Relaxed structures from a DFT study of interstitial C at the C core of the basal 90° Shockley partial in SiC (P63mc)

They can include metastable forms and reference structures, such as a clean host or a free molecule. Learned potentials proposed many of the starting structures, and made any amorphous part.

The defect in the dipole's cell (C449Si448, charge +1, net moment 1 μB), relaxed in r2SCAN:
897
Lattice="19.5304 -20.1947 -1.4829 17.7455 20.1947 1.5496 0 0 12.3107" pbc="T T T"
C 19.094 -17.971 -0.015
Si 20.888 -17.345 -0.007
C 20.978 -15.452 0.009
C 15.686 -15.425 -0.006
Si 17.458 -14.802 0.004
Si 22.769 -14.824 0.017
C 17.498 -12.909 0.02
C 22.812 -12.921 0.033
Si 15.735 -12.277 0.017
Si 21.039 -12.286 0.03
Si 26.387 -12.315 0.049
C 10.428 -10.412 0.023
C 15.737 -10.398 0.031
C 21.052 -10.391 0.043
Si 13.965 -9.782 0.03
Si 19.273 -9.761 0.04
C 8.649 -7.943 0.013
C 13.945 -7.903 0.043
Si 10.423 -7.354 0.035
C 10.417 -5.496 0.049
C 31.81 -5.319 0.032
Si 6.931 -4.863 -0.001
Si 28.179 -4.576 0.037
C 6.998 -2.977 -0.017
C 33.731 -2.813 0.005
C 28.168 -2.603 0.003
Si 5.303 -2.256 -0.047
Si 31.962 -2.151 -0.015
Si 7.294 0.26 0.042
C 26.398 -10.399 0.054
Si 24.619 -9.748 0.052
C 19.253 -7.865 0.053
C 24.616 -7.832 0.063
C 29.971 -7.828 0.052
Si 15.702 -7.263 0.05
Si 21.025 -7.231 0.061
Si 26.399 -7.178 0.066
C 15.653 -5.38 0.068
C 20.972 -5.34 0.078
C 26.384 -5.258 0.079
Si 12.156 -4.83 0.055
Si 17.402 -4.731 0.074
Si 22.741 -4.693 0.089
C 12.109 -2.947 0.069
C 17.29 -2.838 0.093
C 22.625 -2.8 0.117
Si 10.359 -2.426 0.053
Si 15.5 -2.225 0.095
Si 20.8 -2.188 0.106
Si 26.226 -2.075 0.129
C 15.279 -0.339 0.119
C 20.582 -0.304 0.124
Si 13.461 0.272 0.14
Si 18.779 0.322 0.107
Si 24.049 0.37 0.187
C 25.842 -0.22 0.296
C 29.618 -0.195 1.306
Si 31.406 0.385 1.432
Si 18.236 -17.333 1.525
C 18.324 -15.442 1.541
Si 14.83 -14.777 1.535
Si 20.105 -14.812 1.55
C 7.782 -5.48 1.544
C 4.42 -2.877 1.496
C 30.996 -2.76 1.537
Si 7.826 -2.386 1.55
Si 2.689 -2.217 1.489
Si 34.661 -2.187 1.539
Si 29.206 -2.052 1.503
C 7.776 -0.561 1.537
C 2.873 -0.32 1.462
C 34.87 -0.293 1.503
Si 4.664 0.297 1.463
Si 36.668 0.332 1.522
C 4.908 2.185 1.481
C 31.582 2.274 1.505
Si 6.74 2.796 1.504
Si 33.354 2.881 1.523
Si 28.164 3.022 1.527
C 6.806 4.688 1.518
C 28.177 4.871 1.542
Si 29.946 5.451 1.542
C 8.634 7.212 1.548
C 12.204 9.773 1.548
Si 10.428 10.436 1.542
C 15.798 12.308 1.535
C 21.099 12.286 1.546
Si 17.581 12.93 1.536
Si 22.869 12.887 1.55
Si 12.24 12.973 1.53
C 17.641 14.824 1.52
C 22.906 14.769 1.535
Si 14.095 15.483 1.512
Si 19.429 15.451 1.521
C 19.548 17.349 1.497
Si 17.8 17.994 1.491
C 23.647 -15.466 1.557
C 14.855 -12.894 1.553
C 20.149 -12.913 1.565
C 25.484 -12.939 1.585
Si 13.09 -12.272 1.552
Si 18.381 -12.283 1.562
Si 23.708 -12.291 1.577
C 13.087 -10.404 1.565
C 18.389 -10.395 1.575
C 23.724 -10.388 1.588
Si 11.313 -9.805 1.564
Si 16.615 -9.767 1.573
Si 21.941 -9.754 1.585
Si 27.29 -9.748 1.596
C 11.303 -7.94 1.572
C 16.592 -7.877 1.587
C 21.929 -7.851 1.598
C 27.296 -7.821 1.601
Si 7.77 -7.345 1.55
Si 13.058 -7.3 1.582
Si 18.356 -7.245 1.594
Si 23.708 -7.21 1.605
Si 29.078 -7.172 1.59
C 13.022 -5.424 1.599
C 18.3 -5.357 1.611
C 23.668 -5.311 1.622
C 29.092 -5.238 1.578
Si 9.541 -4.884 1.581
Si 14.757 -4.755 1.606
Si 20.06 -4.715 1.62
Si 30.922 -4.661 1.568
Si 25.447 -4.646 1.628
C 9.548 -3.015 1.601
C 14.648 -2.861 1.624
C 19.941 -2.822 1.641
Si 12.858 -2.267 1.628
Si 18.135 -2.202 1.634
C 17.928 -0.317 1.646
Si 16.116 0.307 1.648
C 10.456 2.064 1.593
C 15.94 2.199 1.619
C 21.251 2.23 1.632
C 26.429 2.391 1.636
Si 12.283 2.748 1.604
Si 17.705 2.837 1.619
Si 22.989 2.878 1.638
C 12.224 4.655 1.581
C 17.615 4.725 1.598
C 22.922 4.763 1.606
Si 8.621 5.281 1.551
Si 14.015 5.322 1.585
Si 19.38 5.365 1.599
Si 24.664 5.433 1.595
C 13.987 7.232 1.569
C 19.339 7.259 1.581
C 24.643 7.305 1.578
C 29.953 7.322 1.56
Si 12.201 7.859 1.561
Si 17.558 7.878 1.574
Si 22.869 7.897 1.58
Si 28.179 7.923 1.563
C 17.549 9.77 1.558
C 22.857 9.771 1.567
Si 15.775 10.406 1.551
Si 21.088 10.398 1.561
Si 26.398 10.383 1.569
C 25.354 -2.746 1.665
Si 23.491 -2.156 1.661
C 12.485 -0.396 1.651
C 23.223 -0.278 1.711
Si 10.517 0.159 1.672
Si 21.425 0.339 1.667
Si 26.623 0.546 1.878
Si 28.829 0.549 2.809
Si 5.291 -2.261 3.045
C 5.453 -0.356 3.017
C 32.231 -0.264 2.986
Si 2.03 0.322 3.01
Si 7.25 0.251 3.014
Si 34.027 0.348 3.036
C 7.619 2.124 3.042
C 2.221 2.213 3.018
C 29.005 2.396 3.045
Si 4.029 2.835 3.025
C 16.888 17.362 3.035
C 19.092 -17.971 3.067
Si 20.885 -17.343 3.076
C 15.686 -15.425 3.072
C 20.977 -15.45 3.089
Si 17.458 -14.802 3.081
Si 22.767 -14.821 3.098
C 17.497 -12.908 3.097
C 22.812 -12.918 3.113
Si 15.735 -12.277 3.095
Si 21.038 -12.285 3.108
Si 26.386 -12.311 3.13
C 10.428 -10.412 3.099
C 15.736 -10.397 3.108
C 21.052 -10.391 3.12
C 26.398 -10.396 3.133
Si 13.964 -9.78 3.106
Si 19.272 -9.761 3.117
Si 24.618 -9.746 3.13
C 8.648 -7.946 3.091
C 13.944 -7.901 3.118
C 19.253 -7.865 3.13
C 24.616 -7.831 3.141
C 29.971 -7.828 3.13
Si 10.418 -7.347 3.106
Si 15.7 -7.261 3.125
Si 21.025 -7.231 3.138
Si 26.399 -7.178 3.143
C 10.406 -5.489 3.118
C 15.648 -5.376 3.141
C 31.81 -5.319 3.11
Si 6.92 -4.865 3.081
Si 12.139 -4.815 3.138
Si 17.397 -4.729 3.149
Si 28.179 -4.576 3.115
C 6.974 -3.007 3.066
C 33.731 -2.813 3.084
C 28.169 -2.603 3.08
Si 31.962 -2.151 3.063
C 13.227 2.159 3.148
C 34.199 2.238 3.061
Si 9.509 2.675 3.122
Si 15.012 2.81 3.148
Si 30.763 2.943 3.05
C 9.514 4.612 3.104
C 14.93 4.702 3.128
C 20.277 4.739 3.142
C 25.545 4.835 3.135
C 30.81 4.817 3.077
Si 5.917 5.347 3.056
Si 11.312 5.287 3.114
Si 16.707 5.35 3.131
Si 22.032 5.383 3.141
Si 27.3 5.468 3.092
C 11.306 7.211 3.1
C 16.669 7.249 3.114
C 21.996 7.27 3.121
C 27.294 7.33 3.1
Si 9.528 7.862 3.089
Si 14.882 7.869 3.106
Si 20.219 7.883 3.117
Si 25.52 7.915 3.113
C 9.535 9.784 3.081
C 14.88 9.768 3.091
C 20.206 9.768 3.101
C 25.511 9.778 3.109
Si 13.103 10.413 3.085
Si 18.436 10.402 3.095
Si 23.738 10.389 3.104
C 13.124 12.325 3.071
C 18.455 12.299 3.078
C 23.741 12.266 3.092
Si 14.917 12.942 3.07
Si 20.229 12.916 3.081
C 14.972 14.839 3.055
C 20.282 14.807 3.066
Si 22.059 15.418 3.071
Si 16.772 15.463 3.055
C 20.972 -5.34 3.155
C 26.384 -5.257 3.156
Si 22.742 -4.693 3.166
C 12.069 -2.927 3.166
C 17.278 -2.835 3.166
C 22.626 -2.799 3.194
Si 10.302 -2.389 3.195
Si 15.48 -2.22 3.163
Si 20.801 -2.187 3.182
Si 26.227 -2.075 3.207
C 15.225 -0.337 3.172
C 20.583 -0.303 3.199
Si 13.37 0.266 3.188
Si 18.78 0.323 3.18
C 18.609 2.215 3.16
C 23.867 2.261 3.183
Si 20.361 2.852 3.165
Si 25.569 2.972 3.172
Si 24.05 0.37 3.264
C 9.813 -0.563 3.433
C 25.843 -0.22 3.374
C 8.252 -0.556 4.274
C 29.617 -0.195 4.384
Si 31.405 0.385 4.51
Si 18.234 -17.332 4.605
C 23.648 -15.463 4.638
C 18.323 -15.441 4.619
Si 14.83 -14.777 4.613
Si 20.103 -14.809 4.628
C 14.855 -12.894 4.63
C 20.149 -12.912 4.643
Si 13.09 -12.272 4.629
Si 18.38 -12.283 4.64
C 13.087 -10.404 4.641
Si 11.313 -9.804 4.638
Si 16.614 -9.767 4.65
C 11.302 -7.939 4.644
Si 7.767 -7.353 4.628
C 7.78 -5.498 4.62
Si 30.922 -4.661 4.646
C 4.411 -2.883 4.582
C 30.996 -2.76 4.614
Si 7.872 -2.391 4.564
Si 2.687 -2.216 4.574
Si 34.66 -2.187 4.62
Si 29.206 -2.051 4.581
C 2.867 -0.318 4.557
C 34.867 -0.293 4.585
Si 4.661 0.306 4.552
Si 36.665 0.333 4.608
C 4.904 2.195 4.565
C 31.582 2.274 4.582
Si 6.742 2.801 4.573
Si 33.354 2.881 4.6
Si 28.164 3.022 4.604
C 6.805 4.695 4.598
C 28.177 4.871 4.62
Si 8.62 5.288 4.633
Si 29.946 5.451 4.62
C 8.634 7.217 4.628
C 13.99 7.235 4.647
C 29.953 7.321 4.638
Si 12.203 7.861 4.638
Si 28.179 7.923 4.64
C 12.205 9.774 4.625
C 17.549 9.77 4.635
C 22.856 9.77 4.644
Si 10.428 10.436 4.62
Si 15.774 10.405 4.628
Si 21.086 10.395 4.639
Si 26.398 10.382 4.646
C 15.797 12.307 4.612
C 21.096 12.282 4.623
Si 17.58 12.929 4.614
Si 22.865 12.882 4.628
Si 12.24 12.973 4.608
C 17.638 14.823 4.599
C 22.897 14.758 4.615
Si 19.425 15.449 4.602
Si 14.095 15.483 4.59
C 19.54 17.347 4.583
Si 17.795 17.994 4.574
C 17.979 19.89 4.552
C 25.484 -12.939 4.665
Si 23.708 -12.29 4.656
C 18.388 -10.395 4.652
C 23.724 -10.387 4.666
Si 21.941 -9.753 4.663
Si 27.291 -9.747 4.674
C 16.591 -7.877 4.662
C 21.929 -7.851 4.675
C 27.296 -7.82 4.679
Si 13.057 -7.299 4.656
Si 18.356 -7.244 4.67
Si 23.708 -7.209 4.682
Si 29.079 -7.172 4.668
C 13.022 -5.424 4.671
C 18.3 -5.357 4.685
C 23.668 -5.311 4.699
C 29.092 -5.237 4.656
Si 9.541 -4.915 4.666
Si 14.758 -4.755 4.681
Si 20.059 -4.714 4.695
Si 25.447 -4.646 4.705
C 9.551 -3.081 4.712
C 14.654 -2.861 4.7
C 19.94 -2.821 4.714
C 25.354 -2.746 4.742
Si 12.87 -2.263 4.709
Si 18.134 -2.202 4.704
Si 23.492 -2.156 4.737
C 17.922 -0.317 4.709
Si 16.106 0.307 4.702
Si 21.426 0.339 4.742
C 10.495 2.084 4.685
C 15.938 2.199 4.687
C 21.252 2.231 4.709
C 26.429 2.391 4.713
Si 12.298 2.765 4.682
Si 17.704 2.836 4.691
Si 22.989 2.878 4.715
C 12.233 4.666 4.659
C 17.615 4.725 4.674
C 22.922 4.763 4.684
Si 14.019 5.328 4.662
Si 19.38 5.365 4.676
Si 24.664 5.433 4.672
C 19.339 7.258 4.658
C 24.643 7.305 4.656
Si 17.558 7.878 4.651
Si 22.869 7.896 4.657
C 12.555 -0.383 4.768
C 23.224 -0.278 4.788
Si 10.675 0.188 4.867
Si 26.623 0.546 4.957
Si 7.479 0.219 5.867
Si 28.829 0.549 5.887
C 5.603 -0.355 6.02
C 19.091 -17.968 6.144
C 15.685 -15.424 6.149
Si 6.931 -4.853 6.144
C 7.005 -2.978 6.116
Si 5.323 -2.252 6.098
Si 31.961 -2.151 6.141
C 32.229 -0.264 6.064
Si 2.04 0.325 6.096
Si 34.024 0.349 6.116
C 7.674 2.114 6.078
C 2.224 2.216 6.1
C 34.197 2.239 6.139
C 29.005 2.396 6.122
Si 4.033 2.839 6.102
Si 30.763 2.944 6.128
Si 5.92 5.346 6.135
C 13.124 12.326 6.149
Si 14.917 12.942 6.148
C 14.972 14.839 6.133
C 20.28 14.805 6.145
Si 22.057 15.416 6.15
Si 16.772 15.463 6.135
C 16.887 17.362 6.117
Si 20.885 -17.34 6.153
C 20.976 -15.448 6.167
Si 17.457 -14.801 6.159
Si 22.767 -14.82 6.176
C 17.497 -12.908 6.175
C 22.811 -12.918 6.191
Si 15.735 -12.277 6.172
Si 21.038 -12.284 6.186
Si 26.387 -12.312 6.208
C 10.429 -10.413 6.176
C 15.736 -10.398 6.185
C 21.051 -10.39 6.198
C 26.399 -10.397 6.211
Si 13.965 -9.782 6.182
Si 19.272 -9.76 6.195
Si 24.619 -9.747 6.208
C 8.649 -7.948 6.171
C 13.945 -7.903 6.192
C 19.253 -7.865 6.207
C 24.616 -7.831 6.219
C 29.971 -7.827 6.208
Si 10.424 -7.359 6.185
Si 15.702 -7.263 6.201
Si 21.025 -7.231 6.215
Si 26.399 -7.178 6.221
C 10.418 -5.508 6.199
C 15.653 -5.379 6.215
C 20.972 -5.34 6.231
C 26.384 -5.257 6.234
C 31.81 -5.319 6.188
Si 12.149 -4.825 6.214
Si 17.402 -4.73 6.225
Si 22.742 -4.693 6.243
Si 28.179 -4.576 6.192
C 12.097 -2.94 6.244
C 17.29 -2.838 6.241
C 33.73 -2.813 6.162
C 28.168 -2.603 6.158
Si 15.5 -2.222 6.235
C 15.278 -0.336 6.247
Si 18.781 0.322 6.249
C 13.254 2.168 6.224
C 18.609 2.215 6.234
Si 9.547 2.696 6.193
Si 15.028 2.819 6.223
Si 20.36 2.852 6.241
Si 25.569 2.972 6.25
C 9.527 4.625 6.183
C 14.938 4.709 6.205
C 20.277 4.739 6.219
C 25.545 4.834 6.212
C 30.809 4.817 6.154
Si 11.322 5.297 6.191
Si 16.713 5.354 6.208
Si 22.032 5.383 6.218
Si 27.299 5.468 6.169
C 11.31 7.218 6.179
C 16.672 7.252 6.192
C 21.996 7.27 6.199
C 27.294 7.329 6.177
Si 9.53 7.865 6.167
Si 14.885 7.872 6.184
Si 20.22 7.884 6.195
Si 25.52 7.915 6.191
C 9.536 9.786 6.159
C 14.881 9.771 6.169
C 20.206 9.768 6.18
C 25.511 9.777 6.187
Si 13.103 10.415 6.162
Si 18.436 10.402 6.172
Si 23.737 10.386 6.182
C 18.454 12.298 6.156
C 23.738 12.261 6.17
Si 20.229 12.915 6.159
C 22.626 -2.8 6.27
Si 10.338 -2.409 6.262
Si 20.801 -2.187 6.256
Si 26.226 -2.075 6.284
C 20.583 -0.304 6.272
Si 13.462 0.276 6.262
Si 24.049 0.37 6.342
C 23.867 2.261 6.261
C 9.925 -0.574 6.519
C 25.842 -0.22 6.452
C 8.349 -0.552 7.245
C 29.616 -0.195 7.462
Si 7.916 -2.377 7.609
Si 2.71 -2.213 7.646
C 2.935 -0.317 7.619
Si 4.765 0.3 7.585
Si 31.404 0.386 7.588
C 4.934 2.188 7.63
Si 6.772 2.781 7.623
C 17.985 19.891 7.637
Si 18.234 -17.331 7.681
C 23.652 -15.47 7.71
C 18.322 -15.44 7.697
Si 14.83 -14.777 7.691
Si 20.103 -14.809 7.706
C 14.856 -12.894 7.708
C 20.148 -12.912 7.721
C 25.487 -12.948 7.741
Si 13.091 -12.273 7.707
Si 18.38 -12.283 7.718
Si 23.71 -12.293 7.733
C 13.089 -10.406 7.719
C 18.389 -10.395 7.73
C 23.725 -10.39 7.743
Si 11.315 -9.809 7.717
Si 16.615 -9.767 7.727
Si 21.942 -9.754 7.74
C 11.307 -7.947 7.723
C 16.592 -7.878 7.739
Si 7.768 -7.347 7.705
Si 13.062 -7.307 7.732
Si 18.356 -7.245 7.747
Si 29.078 -7.172 7.746
C 7.784 -5.481 7.696
C 13.034 -5.433 7.746
C 29.091 -5.237 7.734
Si 9.554 -4.924 7.737
Si 30.921 -4.661 7.724
C 4.444 -2.868 7.653
C 30.995 -2.76 7.692
Si 34.659 -2.186 7.697
Si 29.205 -2.051 7.659
C 34.866 -0.292 7.662
Si 36.663 0.335 7.685
C 31.581 2.275 7.66
Si 33.353 2.882 7.679
Si 28.164 3.022 7.682
C 6.819 4.68 7.667
C 12.245 4.675 7.736
C 28.177 4.87 7.698
Si 8.629 5.29 7.709
Si 14.029 5.335 7.739
Si 24.664 5.433 7.75
Si 29.946 5.451 7.697
C 8.635 7.218 7.706
C 13.994 7.24 7.725
C 19.341 7.259 7.736
C 24.643 7.304 7.734
C 29.953 7.321 7.715
Si 12.206 7.865 7.716
Si 17.56 7.88 7.729
Si 22.869 7.896 7.736
Si 28.179 7.922 7.717
C 12.206 9.776 7.703
C 17.55 9.771 7.714
C 22.856 9.769 7.723
Si 10.429 10.437 7.698
Si 15.775 10.407 7.706
Si 21.087 10.397 7.716
Si 26.398 10.381 7.725
C 15.798 12.308 7.691
C 21.099 12.285 7.701
Si 17.581 12.93 7.692
Si 22.869 12.886 7.704
Si 12.24 12.973 7.686
C 17.64 14.823 7.678
C 22.907 14.765 7.691
Si 19.427 15.45 7.681
Si 14.094 15.483 7.668
C 19.544 17.348 7.667
Si 17.797 17.994 7.656
Si 27.291 -9.747 7.752
C 21.929 -7.851 7.753
C 27.296 -7.82 7.757
Si 23.708 -7.21 7.76
C 18.302 -5.358 7.762
C 23.667 -5.311 7.777
Si 14.77 -4.76 7.757
Si 20.061 -4.715 7.773
Si 25.447 -4.646 7.783
C 9.578 -3.09 7.779
C 14.681 -2.868 7.775
C 19.945 -2.823 7.792
C 25.353 -2.746 7.82
Si 12.911 -2.27 7.776
Si 18.143 -2.204 7.781
Si 23.49 -2.157 7.815
C 12.663 -0.381 7.822
C 17.943 -0.318 7.787
Si 16.143 0.308 7.778
Si 21.422 0.338 7.82
C 10.537 2.081 7.754
C 15.949 2.201 7.766
C 21.25 2.23 7.787
C 26.428 2.391 7.791
Si 12.328 2.778 7.756
Si 17.71 2.839 7.77
Si 22.988 2.878 7.793
C 17.619 4.727 7.752
C 22.921 4.763 7.762
Si 19.383 5.366 7.754
C 23.221 -0.278 7.866
Si 10.838 0.185 7.882
Si 26.622 0.546 8.035
Si 7.542 0.236 8.852
Si 28.828 0.549 8.965
C 5.676 -0.354 9.108
C 32.229 -0.264 9.142
C 19.094 -17.97 9.218
Si 20.889 -17.343 9.225
C 20.978 -15.45 9.242
C 15.685 -15.425 9.228
Si 17.457 -14.801 9.237
Si 22.769 -14.825 9.25
C 8.651 -7.946 9.246
Si 6.948 -4.84 9.224
C 7.049 -2.919 9.204
C 33.729 -2.813 9.24
C 28.168 -2.603 9.236
Si 5.342 -2.242 9.178
Si 31.961 -2.151 9.219
Si 2.059 0.325 9.151
Si 34.023 0.349 9.193
C 7.704 2.109 9.154
C 2.232 2.215 9.168
C 34.197 2.239 9.217
C 29.005 2.396 9.2
Si 4.044 2.832 9.168
Si 30.763 2.944 9.206
C 30.809 4.817 9.232
Si 5.926 5.333 9.208
Si 27.299 5.468 9.247
Si 9.531 7.865 9.245
C 9.536 9.786 9.237
C 14.882 9.772 9.247
Si 13.104 10.415 9.241
C 13.125 12.326 9.227
C 18.457 12.3 9.234
C 23.741 12.265 9.247
Si 14.917 12.943 9.226
Si 20.233 12.919 9.236
C 14.972 14.839 9.211
C 20.29 14.81 9.222
Si 22.069 15.426 9.222
Si 16.772 15.463 9.212
C 16.886 17.361 9.195
C 17.498 -12.908 9.253
C 22.812 -12.922 9.267
Si 15.735 -12.277 9.25
Si 21.039 -12.285 9.263
Si 26.388 -12.315 9.283
C 10.429 -10.412 9.255
C 15.737 -10.398 9.263
C 21.052 -10.391 9.276
C 26.399 -10.398 9.287
Si 13.965 -9.783 9.261
Si 19.273 -9.761 9.273
Si 24.619 -9.748 9.285
C 13.946 -7.905 9.272
C 19.252 -7.865 9.286
C 24.616 -7.832 9.296
C 29.971 -7.827 9.285
Si 10.428 -7.365 9.261
Si 15.703 -7.265 9.28
Si 21.025 -7.232 9.294
Si 26.399 -7.178 9.299
C 10.429 -5.514 9.272
C 15.657 -5.382 9.295
C 20.972 -5.34 9.31
C 26.384 -5.257 9.312
C 31.81 -5.319 9.266
Si 12.167 -4.84 9.288
Si 17.406 -4.733 9.304
Si 22.741 -4.693 9.321
Si 28.178 -4.576 9.27
C 12.139 -2.958 9.312
C 17.301 -2.84 9.32
C 22.625 -2.8 9.349
Si 10.394 -2.452 9.307
Si 15.517 -2.226 9.315
Si 20.801 -2.188 9.337
C 15.321 -0.339 9.322
Si 13.533 0.282 9.327
Si 18.781 0.322 9.335
C 13.269 2.171 9.303
C 18.608 2.214 9.316
C 23.866 2.261 9.339
Si 9.582 2.696 9.26
Si 15.04 2.824 9.303
Si 20.36 2.852 9.321
Si 25.569 2.972 9.327
C 9.537 4.623 9.256
C 14.944 4.713 9.284
C 20.277 4.739 9.298
C 25.545 4.835 9.29
Si 11.329 5.301 9.267
Si 16.717 5.356 9.286
Si 22.032 5.383 9.297
C 11.312 7.22 9.255
C 16.673 7.253 9.27
C 21.996 7.27 9.277
C 27.294 7.33 9.255
Si 14.887 7.874 9.262
Si 20.22 7.885 9.273
Si 25.52 7.914 9.269
C 20.208 9.77 9.258
C 25.511 9.777 9.265
Si 18.437 10.404 9.25
Si 23.738 10.388 9.26
Si 26.225 -2.075 9.362
C 20.583 -0.304 9.355
Si 24.048 0.37 9.42
C 10.172 -0.568 9.458
C 25.841 -0.22 9.53
C 8.819 -0.408 10.022
C 29.616 -0.195 10.54
C 4.439 -2.867 10.719
Si 2.704 -2.212 10.714
Si 29.205 -2.051 10.737
C 2.923 -0.317 10.678
C 34.87 -0.292 10.735
Si 4.745 0.303 10.652
Si 31.404 0.386 10.666
C 4.931 2.184 10.701
C 31.581 2.275 10.738
Si 6.769 2.755 10.71
C 6.82 4.664 10.742
Si 14.094 15.483 10.746
C 19.55 17.35 10.734
Si 17.802 17.995 10.727
C 17.997 19.892 10.702
Si 18.236 -17.333 10.757
C 23.652 -15.472 10.786
C 18.324 -15.442 10.774
Si 14.83 -14.777 10.768
Si 20.104 -14.811 10.782
C 14.855 -12.894 10.786
C 20.149 -12.913 10.798
C 25.486 -12.948 10.815
Si 13.091 -12.272 10.785
Si 18.381 -12.283 10.795
Si 23.71 -12.294 10.809
C 13.088 -10.405 10.798
C 18.389 -10.395 10.808
C 23.725 -10.39 10.82
Si 11.314 -9.807 10.797
Si 16.615 -9.767 10.806
Si 21.942 -9.755 10.818
Si 27.291 -9.748 10.829
C 11.305 -7.942 10.806
C 16.591 -7.878 10.819
C 21.929 -7.852 10.831
C 27.296 -7.821 10.835
Si 7.768 -7.35 10.78
Si 13.063 -7.307 10.814
Si 18.356 -7.245 10.827
Si 23.708 -7.21 10.838
Si 29.078 -7.172 10.823
C 7.786 -5.484 10.773
C 13.036 -5.435 10.829
C 18.301 -5.358 10.843
C 29.091 -5.238 10.811
Si 9.562 -4.939 10.808
Si 14.774 -4.764 10.837
Si 30.921 -4.661 10.801
C 9.593 -3.105 10.825
C 30.995 -2.76 10.77
Si 7.911 -2.494 10.784
Si 34.661 -2.186 10.772
Si 36.669 0.334 10.754
C 10.553 2.079 10.824
Si 12.334 2.789 10.835
Si 33.353 2.882 10.756
Si 28.164 3.022 10.76
C 12.248 4.68 10.813
C 17.617 4.726 10.831
C 22.921 4.763 10.84
C 28.177 4.871 10.775
Si 8.627 5.283 10.782
Si 14.03 5.337 10.818
Si 19.382 5.366 10.833
Si 24.664 5.433 10.828
Si 29.946 5.451 10.775
C 8.635 7.214 10.781
C 13.994 7.241 10.802
C 19.34 7.259 10.814
C 24.643 7.305 10.812
C 29.953 7.322 10.793
Si 12.205 7.863 10.795
Si 17.559 7.88 10.808
Si 22.869 7.896 10.813
Si 28.18 7.922 10.796
C 12.206 9.775 10.781
C 17.55 9.771 10.792
C 22.857 9.771 10.801
Si 10.429 10.437 10.776
Si 15.775 10.406 10.785
Si 21.09 10.4 10.794
Si 26.398 10.382 10.802
C 15.798 12.308 10.768
C 21.104 12.291 10.779
Si 17.582 12.931 10.769
Si 22.875 12.894 10.781
Si 12.24 12.973 10.764
C 17.642 14.824 10.754
C 22.92 14.782 10.768
Si 19.43 15.452 10.755
C 23.667 -5.311 10.855
Si 20.061 -4.715 10.853
Si 25.447 -4.646 10.861
C 14.692 -2.873 10.855
C 19.943 -2.823 10.873
C 25.353 -2.746 10.898
Si 12.93 -2.28 10.855
Si 18.14 -2.204 10.866
Si 23.49 -2.157 10.894
C 12.757 -0.389 10.88
C 17.935 -0.319 10.878
C 23.221 -0.278 10.945
Si 11.009 0.203 10.9
Si 16.13 0.307 10.876
Si 21.423 0.338 10.9
C 15.944 2.199 10.852
C 21.25 2.23 10.866
C 26.428 2.391 10.869
Si 17.708 2.837 10.852
Si 22.988 2.878 10.871
Si 26.622 0.546 11.112
C 8.691 -0.466 11.397
Si 28.828 0.549 12.043
C 9.991 -0.572 12.246
C 5.515 -0.358 12.206
C 32.231 -0.264 12.218
Si 2.049 0.322 12.224
C 2.23 2.212 12.243
Si 4.04 2.828 12.247
Si 34.027 0.349 12.268
C 7.645 2.119 12.277
C 34.199 2.239 12.293
C 29.005 2.396 12.278
Si 9.54 2.678 12.335
Si 30.763 2.944 12.284
C 9.523 4.612 12.328
C 30.809 4.817 12.31
Si 5.924 5.333 12.281
Si 11.318 5.291 12.345
Si 27.299 5.468 12.325
C 11.308 7.213 12.333
C 16.671 7.251 12.348
C 27.294 7.33 12.333
Si 9.529 7.862 12.321
Si 14.884 7.871 12.342
Si 25.52 7.915 12.347
C 9.536 9.784 12.314
C 14.881 9.77 12.326
C 20.208 9.77 12.335
C 25.511 9.779 12.342
Si 13.103 10.414 12.319
Si 18.437 10.404 12.328
Si 23.738 10.389 12.337
C 13.125 12.326 12.305
C 18.458 12.3 12.311
C 23.741 12.266 12.324
Si 14.917 12.943 12.304
Si 20.233 12.919 12.314
C 14.972 14.839 12.288
C 20.29 14.811 12.297
Si 22.067 15.426 12.299
Si 16.773 15.464 12.288
C 16.889 17.362 12.268
C 13.247 2.163 12.392
C 18.608 2.214 12.396
C 23.867 2.261 12.416
Si 15.026 2.816 12.387
Si 20.36 2.852 12.399
Si 25.569 2.972 12.405
C 14.936 4.707 12.363
C 20.277 4.739 12.376
C 25.545 4.835 12.368
Si 16.712 5.352 12.366
Si 22.032 5.383 12.374
C 21.996 7.271 12.355
Si 20.22 7.885 12.351
C 17.992 19.89 13.775
